Computed values

A Si atom (in Br3Si; bonded to 3 Br, and to O of the surface) of reacted SiBr4 (split into Br3Si (on O) and Br (on Hf)) on amorphous HfO2 with 6.7 OH per nm² (coverage 0.84 per nm²) was studied in PBEsol ΔSCF on r²SCAN+rVV10 geometries (remark: not checked against measurements; one small patch, and a learned potential made the glass; other products may be lower), where its Si 2p3/2 binding energy shift relative to Si bonded to 4 Br in gas-phase SiBr4 equals -2.45 eV.